SrCa2PbO (P4/mmm) by PBE+D3(BJ) (remark: doubtful: the cell and its end members may not have kept one structure) -> energy relative to the composition-weighted average of Sr3PbO and Ca3PbO in their Pm-3m forms 24.06 meV atom⁻¹